Calculated properties

We ran B3LYP-D4/C-PCM on the first intermediate in the aqueous cleavage of the Si-O bond of Si(OSi(OH)3)F2-OSi(OH)3 (a cluster model of SiO2) by water (3 further explicit waters, in pure water, associative path; at this point: adduct) and found that its Si–O distance to the leaving group is 1.632 Å. When the fifth transition state in the aqueous cleavage of the Si-O bond of Si(OH)3-OB(OH)3⁻ (a cluster model of borosilicate glass) by HF with H3O⁺ (3 further explicit waters, etchant at 1 mol/L, its parts already together, associative path; at this point: Si-O breaks) is calculated with B3LYP-D4/C-PCM, the Si–O distance to the leaving group is 2.234 Å and the modulus of the imaginary frequency ωi is 138 cm-1. When the pre-reaction complex in the gas-phase reaction of CH3CH2OH with cyclo[OSiH2OSiH2] to give CH3CH2OSiH2OSiH2OH (singlet; second reactant: a molecular model of a siloxane ring of two Si; surface modeled: silica) is calculated with ωB97X-D3(BJ), the r_Si–O (bond formed during the reaction) is 2.31 Å and the Mayer bond order of the Si–O bond formed in the reaction is 0.27. We ran B3LYP-D4/C-PCM on the second transition state in the aqueous cleavage of the Si-O bond of SiF2-O in the ring SiF2O(SiH2O)3 (a cluster model of SiO2) by HF2⁻ (3 further explicit waters, etchant at 1 mol/L, associative path; at this point: Si-F forms and 2 H transfers) and found that its Si–O distance to the leaving group is 1.728 Å, its modulus of the imaginary frequency ωi is 110 cm-1, its length of the partially formed Si-F bond is 2.254 Å and its attack angle relative to the bond to the leaving group is 83 degrees. We ran B3LYP-D4/C-PCM on the intermediate in the aqueous cleavage of the Si-O bond of Si(OSiH3)3-OH (a cluster model of SiO2) by H3PO4 with H3O⁺ (3 further explicit waters, etchant at 1 mol/L, its parts already together, associative path; at this point: adduct) and found that its Si–O distance to the leaving group is 1.982 Å. We ran B3LYP-D4/C-PCM on the first transition state in the aqueous cleavage of the Si-O bond of SiF3-OSO2OH (a cluster model of SiO2 in sulfuric acid) by F⁻ (3 further explicit waters, etchant at 1 mol/L, associative path; at this point: Si-F forms and H transfer) and found that its Si–O distance to the leaving group is 1.620 Å, its modulus of the imaginary frequency ωi is 86 cm-1, its length of the partially formed Si-F bond is 2.510 Å and its attack angle relative to the bond to the leaving group is 78 degrees. We ran B3LYP-D4/C-PCM on the second transition state in the aqueous cleavage of the Si-O bond of Si(CH3)(OH)2-OSiH3 (a cluster model of a low-k organosilicate) by NH2OH (by its O) (3 further explicit waters, etchant at 1 mol/L, associative path; at this point: Si-O breaks) and found that its Si–O distance to the leaving group is 2.565 Å and its modulus of the imaginary frequency ωi is 67 cm-1. We ran B3LYP-D4/C-PCM on the third intermediate in the aqueous cleavage of the Si-O bond of Si(OSiH3)F2-OSiH3 (a cluster model of SiO2) by water (helped by H3PO4) (3 further explicit waters, etchant at 1 mol/L, associative path; at this point: adduct) and found that its Si–O distance to the leaving group is 1.856 Å. We ran ωB97X-D3(BJ) on the transition state (TS) of Si(CH3)3(OCH3)(g) + cyclo[OSiH2OSiH2](g) → Si(CH3)3(OSiH2OSiH2OCH3)(g) (singlet path; second reactant: a molecular model of a siloxane ring of two Si; surface modeled: silica) and found that its Si-O distance (longer forming bond) is 1.89 Å and its Si-O Mayer bond order (longer forming bond) is 0.62. We ran B3LYP-D4/C-PCM on the second intermediate in the aqueous cleavage of the Si-O bond of Si(OSiH3)3-OH (a cluster model of SiO2) by F⁻ with NH4⁺ (3 further explicit waters, etchant at 1 mol/L, its parts already together, associative path; at this point: adduct) and found that its Si–O distance to the leaving group is 1.831 Å, its interatomic distance between Si and F in the new bond is 1.742 Å and its bond angle between the newly attached and departing groups is 178 degrees. When the intermediate in the aqueous cleavage of the Si-O bond of Si(CH3)3-OSiH3 (a cluster model of a low-k organosilicate) by OH⁻ with N(CH3)4⁺ (3 further explicit waters, etchant at 1 mol/L, its parts already together, associative path; at this point: adduct) is calculated with B3LYP-D4/C-PCM, the Si–O distance to the leaving group is 1.934 Å. We ran B3LYP-D4/C-PCM on the intermediate in the aqueous cleavage of the Si-O bond of Si(OH)2F-OSiH3 (a cluster model of SiO2) by OH⁻ (3 further explicit waters, etchant at 1 mol/L, associative path; at this point: adduct) and found that its Si–O distance to the leaving group is 1.743 Å. We ran B3LYP-D4/C-PCM on the intermediate in the aqueous cleavage of the Si-O bond of Si(OH)3-OSi(OH)3 (a cluster model of SiO2) by acid hydrolysis with H3O⁺ (2 further explicit waters, etchant at 1 mol/L, associative path; at this point: adduct) and found that its Si–O distance to the leaving group is 1.821 Å. We ran B3LYP-D4/C-PCM on the first transition state in the aqueous cleavage of the Si-O bond of Si(OSi(OH)3)(OH)2-OSi(OH)3 (a cluster model of SiO2) by HF (3 further explicit waters, etchant at 1 mol/L, associative path; at this point: Si-F forms) and found that its Si–O distance to the leaving group is 1.651 Å, its modulus of the imaginary frequency ωi is 162 cm-1, its length of the partially formed Si-F bond is 2.163 Å and its attack angle relative to the bond to the leaving group is 82 degrees. When the first intermediate in the aqueous cleavage of the Si-O bond of Si(OSiH3)3-OH (a cluster model of SiO2) by H3PO4 (3 further explicit waters, etchant at 1 mol/L, associative path; at this point: adduct) is calculated with B3LYP-D4/C-PCM, the Si–O distance to the leaving group is 1.680 Å. We ran B3LYP-D4/C-PCM on the intermediate in the aqueous cleavage of the Si-O bond of Si(OH)3-OH by HCl (3 further explicit waters, etchant at 1 mol/L, its parts already together, associative path; at this point: adduct) and found that its Si–O distance to the leaving group is 1.803 Å, its interatomic distance between Si and Cl in the new bond is 2.412 Å and its bond angle between the newly attached and departing groups is 179 degrees. We ran B3LYP-D4/C-PCM on the second transition state in the aqueous cleavage of the Si-O bond of SiF3-OSi(CH3)3 (a cluster model of a silylated oxide or low-k film) by water (3 further explicit waters, in pure water, associative path; at this point: Si-O breaks and H transfer) and found that its Si–O distance to the leaving group is 1.657 Å and its modulus of the imaginary frequency ωi is 68 cm-1. When the first transition state in the aqueous cleavage of the Si-O bond of Si(OSiH3)2F-OSiH3 (a cluster model of SiO2) by HO2⁻ (keeping its O-O bond) (3 further explicit waters, etchant at 1 mol/L, associative path; at this point: Si-O forms) is calculated with B3LYP-D4/C-PCM, the Si–O distance to the leaving group is 1.616 Å, the modulus of the imaginary frequency ωi is 55 cm-1, the length of the partially formed Si-O bond is 2.533 Å and the attack angle relative to the bond to the leaving group is 78 degrees. We ran B3LYP-D4/C-PCM on the intermediate formed during Si–O scission of Si(OH)3-OSi(OH)3 (SiO2 model cluster) by HF2⁻ in water (1 further explicit water, etchant at 1 mol/L, associative path; at this point: adduct) and found that its Si–O distance to the leaving group is 1.665 Å, its interatomic distance between Si and F in the new bond is 1.762 Å and its bond angle between the newly attached and departing groups is 91 degrees. We ran B3LYP-D4/C-PCM on the second transition state in the aqueous cleavage of the Si-O bond of Si(OH)-O at a corner of the cube Si8O12, whose other corners bear H (a cluster model of SiO2) by HF2⁻ (3 further explicit waters, etchant at 1 mol/L, associative path; at this point: Si-O breaks and H transfer) and found that its Si–O distance to the leaving group is 2.029 Å and its modulus of the imaginary frequency ωi is 163 cm-1. We ran B3LYP-D4/C-PCM on the second intermediate in the aqueous cleavage of the Si-O bond of SiF3-OB(OH)2 (a cluster model of borosilicate glass) by OH⁻ (3 further explicit waters, etchant at 1 mol/L, associative path; at this point: adduct) and found that its Si–O distance to the leaving group is 1.764 Å. When the first transition state in the aqueous cleavage of the Si-O bond of SiH(OSiH3)2-OSiH3 (a cluster model of hydrogen silsesquioxane) by HF (3 further explicit waters, etchant at 1 mol/L, associative path; at this point: Si-F forms and H transfer) is calculated with B3LYP-D4/C-PCM, the Si–O distance to the leaving group is 1.666 Å, the modulus of the imaginary frequency ωi is 158 cm-1, the length of the partially formed Si-F bond is 2.091 Å and the attack angle relative to the bond to the leaving group is 83 degrees. We ran B3LYP-D4/C-PCM on the second transition state in the aqueous cleavage of the Si-O bond of Si-OH at a corner of the cage Si4O6, whose other corners bear H (a cluster model of SiO2) by HF2⁻ (3 further explicit waters, etchant at 1 mol/L, associative path; at this point: Si-O forms and H transfer) and found that its Si–O distance to the leaving group is 1.719 Å, its modulus of the imaginary frequency ωi is 109 cm-1, its length of the partially formed Si-O bond is 2.777 Å and its attack angle relative to the bond to the leaving group is 80 degrees. We ran B3LYP-D4/C-PCM on the third transition state in the aqueous cleavage of the Si-O bond of Si(OSi(OH)3)(OH)2-OSi(OH)3 (a cluster model of SiO2) by water (3 further explicit waters, in pure water, associative path; at this point: Si-O breaks) (remark: a structure keeps a stray imaginary mode) and found that its Si–O distance to the leaving group is 2.187 Å and its modulus of the imaginary frequency ωi is 87 cm-1. When the first intermediate in the aqueous cleavage of the Si-O bond of SiF3-OSi(CH3)3 (a cluster model of a silylated oxide or low-k film) by HF with H3O⁺ (3 further explicit waters, etchant at 1 mol/L, its parts already together, associative path; at this point: adduct) is calculated with B3LYP-D4/C-PCM, the Si–O distance to the leaving group is 1.662 Å. We ran B3LYP-D4/C-PCM on the TS2 structure on the Si–O cleavage pathway of Si(OSiH3)2F-OSiH3 (a molecular model of SiO2) reacting with H2SO4 in water (3 further explicit waters, etchant at 1 mol/L, its parts already together, associative path; at this point: H transfer) and found that its Si–O distance to the leaving group is 1.805 Å and its modulus of the imaginary frequency ωi is 402 cm-1. We ran ωB97X-D3(BJ) on the gas-phase reaction Si(CH3)3(OCH3) + Si(OH)(CH3)(OSiH3)2 → Si(CH3)(OSiH3)2(OSi(CH3)3) + CH3OH (second reactant: a molecular model of a silanol beside a methyl; surface modeled: a low-k organosilicate) and found that its newly formed Si–O bond distance in product 1 is 1.66 Å, its first-product Mayer bond order for the newly created Si–O bond is 1.05, its Hirshfeld (stockholder) charge on the silicon atom at the site of reaction in the first product is 0.46 e, its interatomic distance R(H-O) of the newly created bond in the second product is 0.96 Å and its Mayer's bond order for the new hydrogen-oxygen bond in the second-listed product is 0.98. We ran B3LYP-D4/C-PCM on the second transition state in the aqueous cleavage of the Si-O bond of Si(OSiH3)2F-OSiH3 (a cluster model of SiO2) by water (helped by F⁻) (3 further explicit waters, etchant at 1 mol/L, associative path; at this point: 2 H transfers) and found that its Si–O distance to the leaving group is 1.665 Å and its modulus of the imaginary frequency ωi is 612 cm-1. We ran ωB97X-D3(BJ) on the transition state (TS) of H2O(g) + cyclo[OSiH2OSiH2](g) → HOSiH2OSiH2OH(g) (singlet path; second reactant: a molecular model of a siloxane ring of two Si; surface modeled: silica) and found that its r_Si–O (forming bond) is 1.87 Å and its Si–O Mayer bond order (forming bond) is 0.69. When the intermediate in the aqueous cleavage of the Si-O bond of Si(OSiH3)2(OH)-OSiH3 (a cluster model of SiO2) by water (helped by acetic acid) (3 further explicit waters, etchant at 1 mol/L, associative path; at this point: adduct) is calculated with B3LYP-D4/C-PCM, the Si–O distance to the leaving group is 1.758 Å. When the intermediate in the aqueous cleavage of the Si-O bond of Si(CH3)(OH)2-OSiH3 (a cluster model of a low-k organosilicate) by OH⁻ with N(CH3)4⁺ (3 further explicit waters, etchant at 1 mol/L, its parts already together, associative path; at this point: adduct) is calculated with B3LYP-D4/C-PCM, the Si–O distance to the leaving group is 1.822 Å. When the third intermediate in the aqueous cleavage of the Si-O bond of SiF3-OGe(OH)3 (a cluster model of SiGe's oxide) by HF with H3O⁺ (3 further explicit waters, etchant at 1 mol/L, its parts already together, associative path; at this point: adduct) is calculated with B3LYP-D4/C-PCM, the Si–O distance to the leaving group is 1.882 Å.